Calculated properties

Calculations on the reaction O-La(C5H5)2* + H2O → O-La(C5H5)(OH)* + CpH (co-reactant's ligand exchange; following O-H* + LaCp3 → O-La(C5H5)2* + CpH; the grafted La is bonded to two O and two OH of the surface) on α-cristobalite SiO2(101) with 4.9 single silanols per nm² (1.63 nm² cell) with RPBE//r2SCAN+rVV10 (remark: r2SCAN+rVV10 missed its lab check on barriers; a lower path may exist) yield an E$_{a}$ (from the adsorbed state) of 0.84 eV, an E$_{TS}$ relative to the separated reactants of 0.46 eV, a reverse barrier from the adsorbed products of 0.46 eV and an overall energy barrier including desorption (largest rise from any state to a subsequent one) of 0.84 eV.
With r2SCAN+rVV10, we obtain for the etch step (*Ge)2(*GeCl)SiCl + Cl(g) → (*Ge)2SiCl2 + *GeCl• (Cl• breaking the Si-Ge dimer bond, from the Si side) on Si0.5Ge0.5(100)-(2×1), with one Cl on each dimer atom (at a site where one Si atom starts bonded to Cl at 2.04, Ge at 2.38, Ge at 2.39, Ge at 2.46 Å, 1.22 nm² cell) (remark: this method missed its lab check on barriers; its electronic state is in doubt; one random arrangement of the alloy; semilocal DFT tends to lower or remove radicals' barriers) an activation energy referenced to the starting configuration of the path of 0.02 eV and an E$_{a}$,rev of 0.32 eV.
With HSE06-D3(BJ)//r2SCAN+rVV10 with a CCSD(T) cluster correction, we obtain for the reaction Si-H* + SiH2Me2 → Si-SiHMe2* + H2 (ligand exchange on a hydrogen-ended surface) on H:Si(100)-2×1 with both atoms of every dimer singly terminated (slab area 1.18 nm² per cell) (remark: not checked against measurements) an E$_{a}$ (from the adsorbed state) of 2.62 eV, an E$_{TS}$ relative to the separated reactants of 2.27 eV, a reverse barrier from the adsorbed products of 2.56 eV and an overall energy barrier including desorption (largest rise from any state to a subsequent one) of 2.62 eV.
Calculations on the reaction B2H6(g) → BH3* + BH3(g) (dissociative adsorption) at the two atoms of one dimer (bare Ge and bare Ge) on otherwise H-covered Ge(001)-2×1 with its in-plane lattice constant strained by +1.5% (periodic surface cell, 2.64 nm²) with rev-vdW-DF2//r2SCAN+rVV10 (remark: r2SCAN+rVV10 missed its lab check on barriers; a lower path may exist; no saddle was found) yield an activation barrier from the adsorbed state of 1.35 eV and an overall energy barrier including desorption (largest rise from any state to a later one) of 1.35 eV.
Calculations on the ligand transfer F* + BCl3 → Cl* + BFCl2, which hands Cl to a top Al atom (originally bonded to 2 O and 2 F) on fluorinated (0001)-oriented alpha-phase Al$_{2}$O$_{3}$, fluorine areal density 10.2×10¹⁴ cm⁻² (1.37 nm^2 surface supercell) with ωB97M-V//r2SCAN+rVV10 (remark: r2SCAN+rVV10 missed its lab check on barriers; a lower path may exist; the starting site has a lower form) yield an intrinsic activation energy (relative to the adsorbed reactant) of 0.07 eV, a TS energy relative to separated reactants of -0.45 eV and a reverse barrier from the adsorbed products of 0.36 eV.
Calculations on the etch step (*N)SiF3 + HF(g) + NH3(g) → *NH + NH3(g) + SiF4(g) (HF breaking the last Si-N back bond, with NH3 as the proton's relay; once the site has reacted with 2 HF) on amorphous Si$_{3}$N$_{4}$ surface terminated with 4.3 NH$_{2}$ and 4.3 NH per nm² (surface Si with pre-reaction bonds to F of 1.58, 1.58 and 1.58 Å and to N of 1.67 Å, of which the 1.67 Å one breaks, lateral cell area 1.16 nm²) with r2SCAN+rVV10 (remark: this method missed its lab check on barriers; its edge-sharing tetrahedra may be unusually reactive; one patch of a glass that a learned potential made; one site of one small amorphous model; the surface is metastable, as it has a lower form) yield a reaction barrier with an intermediate as the reference of 0.63 eV, a barrier height relative to the separated reactants of -0.79 eV, a reverse activation energy from an intermediate of 0.41 eV and an overall energy barrier (largest increase from any state to a subsequent one, including desorption) of 1.29 eV.